Simulation summary

With HSE06+D3, we obtain for C18H8Se4 (space group P21/c) an average distance from the Se site to its 2 nearest neighbors of 1.875 Å. Calculations on monoclinic C2N4O4Se3 (space group C2/c) with r²SCAN+D3(BJ) yield an average distance from the Se site to its 2 nearest neighbors of 1.782 Å. With HSE06+D3, we obtain for monoclinic NbSeBr2 (space group C2) an average distance from the Se site to its 2 nearest neighbors of 2.627 Å. Calculations on CuAg2Se (space group C2/m) with DFT (r2SCAN) yield an average distance from the Se site to its 2 nearest neighbors of 2.449 Å. With rVV10, we obtain for monoclinic C10H8N2Se2 (space group P2_1/c) an average distance from the Se site to its 2 nearest neighbors of 1.922 Å. With rVV10, we obtain for monoclinic AsSeI (space group C2/m) an average distance from the Se site to its 2 nearest neighbors of 2.614 Å. Calculations on monoclinic N2Se3O2 (space group C2/c) with rev-vdW-DF2 yield an average distance from the Se site to its 2 nearest neighbors of 1.749 Å. With r²SCAN+D3(BJ), we obtain for monoclinic C26H16Se2 (space group P2/c) an average distance from the Se site to its 2 nearest neighbors of 1.883 Å. With HSE06+D3, we obtain for monoclinic C4H9PO4Se (space group Pc) an average distance from the Se site to its 2 nearest neighbors of 1.936 Å.